Simulation summary

| formula | space group | system | functional | remark | intrinsic resistivity at 300 K [μΩ-cm] |
|---|---|---|---|---|---|
| SrMgCu2Zn2 | P-3m1 | - | r2SCAN meta-GGA | - | 8.6 |
| Y2HfIn2 | Immm | - | r2SCAN meta-GGA | - | 72.7 |
| WIr | P4/mmm | - | r2SCAN meta-GGA | - | 7.7 |
| TaMoSi | P-62m | - | r2SCAN meta-GGA | - | 58.0 |
| LaPtP | P-6m2 | - | r2SCAN meta-GGA | - | 67.8 |
| Ta2MoSi | P42/mmc | - | r2SCAN meta-GGA | - | 50.3 |
| MoPt3 | P4/mmm | - | DFT (PBEsol) | doubtful | 8.8 |
| Pt7Pd | Fm-3m | - | DFT (PBEsol) | - | 9.1 |
| Zr6RhNi | Pm-3 | at the lattice parameters of Nb6RhNi | DFT (PBEsol) | - | 49.4 |
| TiV2Ir | F-43m | - | r2SCAN meta-GGA | - | 11.9 |
| Au5AgZn | P4/mmm | - | DFT (PBEsol) | - | 6.3 |
| LaTiPt2Al | I-4m2 | - | DFT (PBEsol) | - | 75.4 |
| Y2PTe | R-3m | - | r2SCAN meta-GGA | - | 25.6 |
| Ti3Cu2 | I4/mmm | - | DFT (PBEsol) | doubtful | 100.9 |
| VMo | Pm-3m | - | DFT (PBEsol) | - | 5.1 |
| HfZrGeN | P-6m2 | - | r2SCAN meta-GGA | - | 23.3 |
| Ti3Ru | Cmcm | - | r2SCAN meta-GGA | - | 36.4 |
| ZrNiCuAl | F-43m | - | DFT (PBEsol) | - | 38.8 |
| BaCu2InSn | I-4m2 | - | DFT (PBEsol) | - | 21.3 |
| Ta2V3Mo | R-3m | - | DFT (PBEsol) | - | 19.5 |
| ordered Hf0.75Zr0.25C | Pm-3m | - | DFT (PBEsol) | - | 15.1 |
| Mo3Sn | Pm-3n | at the lattice parameters of Mo3Al | r2SCAN meta-GGA | - | 12.5 |
| Ru2PtAl3 | Cmmm | - | r2SCAN meta-GGA | - | 4.0 |
| V6Zn2C | Immm | at the lattice parameters of V6Al2C | DFT (PBEsol) | doubtful | 69.9 |
| Ru7Ir | Fmm2 | - | DFT (PBEsol) | - | 6.9 |
| BaHfAu2Ga2 | P-6m2 | - | r2SCAN meta-GGA | - | 57.3 |
| Mo2BSi | P63/mmc | - | DFT (PBEsol) | - | 30.2 |
| HfV2N3 | P-6m2 | - | DFT (PBEsol) | - | 31.4 |
| CuGaSn | P4/nmm | - | r2SCAN meta-GGA | - | 10.3 |
| NbTiC2 | P4/mmm | - | r2SCAN meta-GGA | - | 18.0 |
| NbWAl | I4mm | - | r2SCAN meta-GGA | - | 33.7 |
| Ti5Cu3 | P4/mmm | - | DFT (PBEsol) | - | 37.7 |